* BaSrZr2O6 (space group R3m): DFT-PBEsol CBM effective mass 0.52 mₑ
* Zr-Ga compound Zr3Ga2 (space group P4/mbm), biaxially strained by +1.5% in the (001) plane: DFT-PBEsol electronic density of states near the Fermi level (within about 0.2 eV) 1.042 states/eV per atom, ⟨σ_∥⟩ (tension positive) 1.258 GPa